Computed values

formula & symmetry & functional & calculated VBM–CBM gap [eV] & observed \\
\hline
K1 O2 Sc1 & R-3m, rhombohedral & GW (G0W0 from r²SCAN) & 6.31 & - \\
In2 Ni1 & I4/mcm, tetragonal & r²SCAN & 0.00 & - \\
Cu3 Se2 Ta1 Te2 & Cmm2, orthorhombic & HSE06 with spin-orbit coupling & 1.68 & - \\
Bi1 Cu1 S2 & P3m1, trigonal & r²SCAN & 0.63 & Bi1 Cu1 S2 (Pnma): band gap 1.65 eV \\